{"compound": "PdAuNiSn", "space_group": "P3m1", "method": "r2SCAN meta-GGA", "resistivity times mean free path, ρλ (in the basal plane) [10⁻¹⁶ Ω m²]": 11.73, "resistivity times mean free path, ρλ (along c) [10⁻¹⁶ Ω m²]": 14.41}
{"compound": "SrMg2InAl", "space_group": "I4mm", "method": "GGA-PBEsol", "resistivity times mean free path, ρλ (in the basal plane) [10⁻¹⁶ Ω m²]": 14.34, "resistivity times mean free path, ρλ (along c) [10⁻¹⁶ Ω m²]": 15.01, "Poisson's ratio (Hill average)": 0.369}